monoclinic barium palladium indium germanide Ba₂Pd₆InGe (space group C2/m) | r2SCAN | V_zz(Ba) 2.22 ×10²¹ V/m² | electric field gradient asymmetry η at the barium nucleus 0.22 | Ba quadrupolar coupling constant C_Q (absolute value) 12.7 MHz | highest nuclear quadrupole resonance frequency of barium 6.38 MHz | V_zz(In) -25.1 ×10²¹ V/m² | electric field gradient asymmetry η at the indium nucleus 0.15
orthorhombic V₃B₃C (space group Cmcm) | r2SCAN | CIE L* 80 | a* -2 | yellowness (b*) 6 | CIELAB chroma 6
monoclinic intermetallic SrPdIn (space group C2/m) | r2SCAN | DOS at E_F 0.47 per eV per atom
cubic manganese indium carbide Mn₃InC (space group Pm-3m) | r2SCAN | Mn 3d projected DOS at the Fermi level (states/eV per Mn atom) 0.57 | In 5s projected DOS at the Fermi level (states/eV per In atom) 0.030 | In 5p projected DOS at the Fermi level (states/eV per In atom) 0.20 | C 2p projected DOS at the Fermi level (states/eV per C atom) 0.17
rhombohedral sodium indium hafnium sulfide Na₃In₃HfS₈ (space group R-3m) | r2SCAN | average QTAIM charge of Na 0.87 e | average QTAIM charge of In 1.48 e | average QTAIM charge of Hf 2.31 e | average QTAIM charge of S -1.17 e
Bi3Ru3O11 (space group Pn-3) | r2SCAN | DOS at E_F 0.21 per eV per atom
cubic copper manganese selenide CuMn₅Se₈ (space group F-43m) | r2SCAN | J_s 0.78 T | spin polarisation P(E_F) 100 %
orthorhombic intermetallic Sc₃CoSn₂ (space group Pnma) | r2SCAN | V_zz(Co) 8.33 ×10²¹ V/m² | electric field gradient asymmetry η at the cobalt nucleus 0.20 | Co quadrupolar coupling constant C_Q (absolute value) 84.6 MHz | highest nuclear quadrupole resonance frequency of cobalt 18.1 MHz
SrCaAu4 (space group P6/mmm) | r2SCAN | second-order elastic constant C11 121 GPa | second-order elastic constant C12 99.1 GPa | second-order elastic constant C13 35.7 GPa | second-order elastic constant C33 63.6 GPa | second-order elastic constant C44 20.0 GPa
tetragonal strontium iridium gallium germanide SrIr₂GaGe (space group P4/nmm) | r2SCAN | total DOS at the Fermi energy calculated with SOC 0.37 per eV per atom
monoclinic sodium aluminum oxide Na₁₇Al₅O₁₆ (space group Cm) | r2SCAN | average QTAIM charge of Na 0.86 e | average QTAIM charge of Al 2.54 e | average QTAIM charge of O -1.70 e
trigonal V₄Ir₂CN (space group P-3m1) | r2SCAN | nearest-neighbour bond length d(V–N) 1.97 angstrom | nearest-neighbour bond length d(V–C) 1.99 angstrom | nearest-neighbour bond length d(V–Ir) 2.68 angstrom
monoclinic Fr₂PuO₂Br₄ (space group P2₁/c) | r2SCAN+U | average volume per atom 36 A^3/atom
layered perovskite K₂La₂Ti₃O₁₀ | r2SCAN | energy separation between the two highest valence bands 0.00 eV
YPd5Ga2 (space group I4/mmm) | r2SCAN | occupation n_4d per Y atom 1.9 | mean energy of the filled yttrium 4d states measured from the Fermi level -2.86 eV | occupation n_4d per Pd atom 9.3 | mean energy of the filled palladium 4d states measured from the Fermi level -3.28 eV | occupation n_4s per Ga atom 1.0 | mean energy of the filled gallium 4s states measured from the Fermi level -7.52 eV
hexagonal scandium iridium selenide Sc₆IrSe₂ (space group P-62m) | r2SCAN | total DOS at the Fermi energy calculated with SOC 0.94 per eV per atom
orthorhombic CsCaP₃O₉ (space group Pnma) | r2SCAN | average volume of cesium atoms by Bader partitioning 35.8 Å³ | average volume of calcium atoms by Bader partitioning 12.0 Å³ | average volume of phosphorus atoms by Bader partitioning 3.0 Å³ | average volume of oxygen atoms by Bader partitioning 17.8 Å³
YMnCoC2 (space group I-4m2) | r2SCAN | occupation n_4d per Y atom 2.0 | occupation n_3d per Mn atom 5.8 | mean energy of the filled manganese 3d states measured from the Fermi level -2.67 eV | occupation n_3d per Co atom 7.7 | mean energy of the filled cobalt 3d states measured from the Fermi level -2.66 eV | occupation n_2p per C atom 3.3
rhombohedral intermetallic Mg₄Ag₂Au (space group R-3m) | r2SCAN | second-order elastic constant C11 110 GPa | second-order elastic constant C12 48.4 GPa | second-order elastic constant C13 32.4 GPa | second-order elastic constant C33 103 GPa | second-order elastic constant C44 30.1 GPa | second-order elastic constant C14 -4.1 GPa
cubic Ba₃SbO (space group Pm-3m) | r2SCAN+rVV10 | V_zz(Ba) -17.1 ×10²¹ V/m² | electric field gradient asymmetry η at the barium nucleus 0.00 | Ba quadrupolar coupling constant C_Q (absolute value) 97.5 MHz | highest nuclear quadrupole resonance frequency of barium 48.8 MHz | V_zz(Sb) 0.00 ×10²¹ V/m² | V_zz(O) 0.00 ×10²¹ V/m²
NaCuF2 (space group R-3m) | r2SCAN | valence-band hole effective mass within the ab plane 2.5 m_e
tetragonal intermetallic FeOsZn (space group P4/nmm) | r2SCAN | total DOS at the Fermi energy calculated with SOC 0.40 per eV per atom | cohesive energy E_c including the spin-orbit interaction 4.53 eV per atom
rhombohedral Rb₃U₃GeSe₈ (space group R-3m) | r2SCAN+rVV10 | DOS at E_F 0.27 per eV per atom
triclinic C₁₅H₁₀BrFO₂S (space group P-1) | r2SCAN+rVV10 shifted to the HSE06 gap | long-wavelength refractive index 1.89 | ε_inf 3.57 | 589 nm refractive index 1.98 | Δn(λ → ∞) 0.532 | birefringence Δn at 589 nm 0.663 | Abbe no. 12